DFT results

compound	space group	system	functional	remark	result
lithium cyanide	Pnma	$\mathrm{Mg_{Li}}$, on 1 of 16 sublattice sites	DFT-PBEsol	-	total spin moment per cell 1 μ_B; largest local spin magnetic moment μ$_{spin}$ 0.046 μ_B
Au$_{8}$Al (101)	I4/mmm	3.6 Å slab	DFT-HSE06	doubtful: it includes the strain energy of another functional's geometry	surface formation energy 1.00 J/m^2
Hg$_{3}$PbTe$_{4}$	Pm$\bar{3}$m	-	DFT-r2SCAN	-	density 9.123 g/cm³; mean nearest-neighbor separation 3.108 angstrom; lattice parameter along the a axis 6.216 angstrom; average distance from Pb to its 6 nearest neighbors 3.108 angstrom; average distance from Hg to its 6 nearest neighbors 3.108 angstrom
Sr$_{3}$Ni$_{3}$Ga$_{4}$	R3m	neutral $\mathrm{Vac_{Ga}}$ (6-fold site), simulation box of 30 atoms	DFT-PBEsol	doubtful: the average over energy may be far from the value at the Fermi level itself, and can even change the other way	density of states within about 0.4 eV of the Fermi energy 0.560 states/eV per atom